DFT results

Q: What does PET-MAD-S 1.6 (machine-learned potential) give for GaTl₂La₃ (space group P3̄m1)?
A: The elastic constant C44 is 8.11 GPa, the Poisson's ratio (Hill average) is 0.432, the longitudinal speed of sound in a polycrystal is 2.623 km/s, the transverse speed of sound in a polycrystal is 0.908 km/s and the elastic Debye temperature is 99.11 K.

Task: estimate the SevenNet-0 (machine-learned potential) result for MgTeO₄ (space group I4̄).
Answer: elastic constant C44 6.59 GPa, Poisson's ratio (Hill average) 0.196, longitudinal speed of sound in a polycrystal 2.677 km/s, transverse speed of sound in a polycrystal 1.647 km/s and elastic Debye temperature 190.6 K

Task: estimate the PET-OMat-S (machine-learned potential) result for Sr3AlIn2 (space group P4/mmm).
Answer: elastic constant C44 30.46 GPa, Poisson's ratio (Hill average) 0.240, longitudinal speed of sound in a polycrystal 3.530 km/s, transverse speed of sound in a polycrystal 2.065 km/s and elastic Debye temperature 212.9 K

Q: What does MACE-MPA-0 (machine-learned potential) give for Ti₃La₆O₂ (space group I4/mmm)?
A: The elastic constant C44 is 11.16 GPa, the Poisson's ratio (Hill average) is 0.320, the longitudinal speed of sound in a polycrystal is 3.263 km/s, the transverse speed of sound in a polycrystal is 1.680 km/s and the elastic Debye temperature is 187.3 K.

Q: What does PET-OMat-S (machine-learned potential) give for MgBa₂S₃ (space group P3̄m1)?
A: The elastic constant C44 is 30.77 GPa, the Poisson's ratio (Hill average) is 0.322, the longitudinal speed of sound in a polycrystal is 4.333 km/s, the transverse speed of sound in a polycrystal is 2.221 km/s and the elastic Debye temperature is 244.5 K.

Task: estimate the PET-OMat-S (machine-learned potential) result for Mo2Pt3Ni (space group P-6m2).
Answer: elastic constant C44 83.36 GPa, Poisson's ratio (Hill average) 0.370, longitudinal speed of sound in a polycrystal 4.477 km/s, transverse speed of sound in a polycrystal 2.031 km/s and elastic Debye temperature 277.3 K

Task: estimate the PET-MAD-S 1.6 (machine-learned potential) result for MgSrSi₄ (space group P6/mmm).
Answer: elastic constant C44 38.23 GPa, Poisson's ratio (Hill average) 0.242, longitudinal speed of sound in a polycrystal 5.267 km/s, transverse speed of sound in a polycrystal 3.072 km/s and elastic Debye temperature 376.6 K

Task: estimate the GFN1-xTB (tight binding) result for Ga5P4As (space group I-4).
Answer: elastic constant C44 46.78 GPa, Poisson's ratio (Hill average) 0.266, Vickers hardness (empirical estimate) 5.574 GPa, longitudinal speed of sound in a polycrystal 5.388 km/s, transverse speed of sound in a polycrystal 3.040 km/s and elastic Debye temperature 355.3 K

Q: What does PET-MAD-S 1.6 (machine-learned potential) give for Ta2HfMoP4 (space group P3m1)?
A: The elastic constant C44 is 152.6 GPa, the Poisson's ratio (Hill average) is 0.219, the longitudinal speed of sound in a polycrystal is 5.514 km/s, the transverse speed of sound in a polycrystal is 3.306 km/s and the elastic Debye temperature is 433.4 K.

Task: estimate the PET-OMat-S (machine-learned potential) result for Ni₂Dy₂Te (space group P6̄m2).
Answer: elastic constant C44 34.14 GPa, Poisson's ratio (Hill average) 0.357, longitudinal speed of sound in a polycrystal 3.621 km/s, transverse speed of sound in a polycrystal 1.708 km/s and elastic Debye temperature 203.3 K

Task: estimate the optB88-vdW result for AlGa₂InSb₄ (space group P4̄2m).
Answer: elastic constant C44 29.20 GPa, Poisson's ratio (Hill average) 0.264, Vickers hardness (empirical estimate) 3.503 GPa, longitudinal speed of sound in a polycrystal 3.811 km/s, transverse speed of sound in a polycrystal 2.159 km/s and elastic Debye temperature 225.1 K

Q: What does PET-MAD-S 1.6 (machine-learned potential) give for MoZn2 (space group R-3m) (remark: doubtful: the cell is unstable against strain in DFT)?
A: The elastic constant C44 is 61.58 GPa, the Poisson's ratio (Hill average) is 0.334, the longitudinal speed of sound in a polycrystal is 4.787 km/s, the transverse speed of sound in a polycrystal is 2.388 km/s and the elastic Debye temperature is 327.5 K.

Task: estimate the PET-OMat-S (machine-learned potential) result for MgGeTe₂ (space group R3̄m).
Answer: elastic constant C44 29.39 GPa, Poisson's ratio (Hill average) 0.260, longitudinal speed of sound in a polycrystal 3.907 km/s, transverse speed of sound in a polycrystal 2.225 km/s and elastic Debye temperature 245.1 K

Q: What does MACE-MPA-0 (machine-learned potential) give for AlIn₅Ag₂ (space group I4/mmm)?
A: The elastic constant C44 is 3.93 GPa, the Poisson's ratio (Hill average) is 0.450, the longitudinal speed of sound in a polycrystal is 2.719 km/s, the transverse speed of sound in a polycrystal is 0.822 km/s and the elastic Debye temperature is 97.59 K.

Task: estimate the PET-MAD-S 1.6 (machine-learned potential) result for InLi₂RbBr₆ (space group R3̄).
Answer: elastic constant C44 4.93 GPa, highest zone-centre vibration of the computed cell 273.8 cm⁻¹, Poisson's ratio (Hill average) 0.279, longitudinal speed of sound in a polycrystal 2.628 km/s, transverse speed of sound in a polycrystal 1.455 km/s and elastic Debye temperature 150.7 K

Task: estimate the PET-MAD-S 1.6 (machine-learned potential) result for V3Pd2 (space group I4/mmm).
Answer: elastic constant C44 66.07 GPa, Poisson's ratio (Hill average) 0.354, longitudinal speed of sound in a polycrystal 5.233 km/s, transverse speed of sound in a polycrystal 2.490 km/s and elastic Debye temperature 346.6 K